Calculated properties

Crystal  Symmetry  System  Theory  Remark  (0/2-) thermodynamic transition level above the valence band edge [eV]  (0/2-) thermodynamic transition level below the conduction band edge [eV]
Sc2Se3O9  No. 176  S atom occupying an O lattice site (SO), 12i site at (0.17, 0.75, 0.58)  DFT-HSE06  further charges may be stable  4.43  1.28